DFT results

PBE0 gives iron incorporated on the iridium sublattice in IrTe6I3 (R-3c) (1 in 4) a total spin moment per cell of 1 Bohr magnetons and a maximum spin magnetic moment on a single atom of 1.974 Bohr magnetons. DFT (PBEsol) gives scandium incorporated on the tin sublattice in Ca2SnO4 (Pbam) (1 in 4) a total spin moment per cell of 1 Bohr magnetons and a maximum spin magnetic moment on a single atom of 0.215 Bohr magnetons.